Simulation summary

According to r2SCAN, Ta₂NiP in #38 has a DOS at the Fermi level (SOC included) of 0.39 per eV per atom and an atomization energy per atom with SOC of 6.47 eV atom⁻¹.
At the r2SCAN level, Ca2IrZn in Amm2 shows a DOS at the Fermi level (SOC included) of 0.42 per eV per atom and an atomization energy per atom with SOC of 3.37 eV atom⁻¹.
At the r2SCAN level, Y2RhPt3In2 in P3m1 shows a DOS at the Fermi level (SOC included) of 0.40 per eV per atom.
At the r2SCAN level, SrCaAgSn in #216 shows a DOS at the Fermi level (SOC included) of 0.55 per eV per atom.